DFT results

Formula & Space group & Theory & DOS near E_F (about ±0.2 eV) [states/eV per atom] & Average band velocity magnitude at E_F [10⁵ m/s] \\
\hline
cubic MgRh2Al & Fm-3m & DFT-LDA & 0.280 & 8.299 \\